Calculated properties

When a (010) slab of BaAg2SnSe4 in I222 (d_slab = 11.1 Å) is calculated with PET-OMAD-S (machine-learned potential), the surface energy is 0.2 J m-2. We ran LDA on a (001) slab of rock-salt AgCl in Fm-3m (d_slab = 5.4 Å) (remark: doubtful: it includes the strain energy of another functional's geometry) and found that its surface energy is 0.3 J m-2. We ran PBE on the (001) surface of RuNiGe2 in P21 (4.7 Å film) (remark: doubtful: it includes the strain energy of another functional's geometry) and found that its surface energy is 1.1 J m-2. When a (10-10) slab of hexagonal close-packed Pd (d_slab = 7.1 Å) is calculated with MEAM (force field), the surface energy is 1.3 J m-2. In experiments on Pd (fcc, Fm-3m), the mean surface energy is 2.1 J/m². When a (100) slab of CaNi2Si2 in I4/mmm (d_slab = 6.0 Å) is calculated with PBE, the surface energy is 1.4 J m-2. When the (100) surface of TiTaGe2Si2 in C2 (6.4 Å film) is calculated with r2SCAN, the surface energy is 1.8 J m-2. When a (10-10) slab of delafossite InCuO2 in R-3m (d_slab = 3.9 Å) is calculated with MACE-MPA-0 (machine-learned potential), the surface energy is 1.1 J m-2. We ran PBE on a (010) slab of α-SnS in Pnma (d_slab = 8.1 Å) and found that its surface energy is 0.3 J m-2.